PBE+U predicts that monoclinic B3BiNi4O10 (Cm, No. 8) has a maximum local spin moment of 1.800 μB.
DFT (r2SCAN) predicts that Hf5Ge3 (P63/mcm) (-1.5% biaxial strain in the (10-10) plane, other dimensions held) has a calculated band-gap energy of 0.0 eV. In the lab, unstrained Hf5Ge3 (P63/mcm) shows a band gap of 0 eV (metallic, no gap).
PET-OMAD-S (machine-learned potential) gives orthorhombic AgH8InK4 (Cmmm, No. 65) a V/N of 19 A^3/atom.
SevenNet-0+D3(BJ) (machine-learned potential) predicts that rhombohedral AuLiO6Ta2 (R3, No. 146) has a G_Hill of 27.03 GPa, a Young's modulus (Voigt–Reuss–Hill average) of 75.22 GPa, a C11 of 171.9 GPa, a C12 of 80.68 GPa, a C13 of 83.71 GPa and a C33 of 205.2 GPa.
revTPSS gives WIrO4 (Cmmm) (-2.4% uniaxial strain along [010], other dimensions held) a DOS within ~0.2 eV of EF of 0.255 states/eV per atom.
DFT-PBE gives BrCsI2Sn perovskite (P4/mmm, No. 123) (P4/mmm order) a calculated band-gap energy of 0.3 eV. In experiments on BrCsI2Sn (phase not stated), the optical gap is 1.37 eV (Tauc plot).
DFT-PBEsol gives alpha-quartz-type CO2 (remark: doubtful) a hole effective mass mh* harmonically averaged over directions of 1.721 m₀.
DFT-PBE predicts that tetragonal KO2SSb (P4mm, No. 99) (+4.5% shear strain between [001] and [110]) has a calculated band-gap energy of 0.0 eV.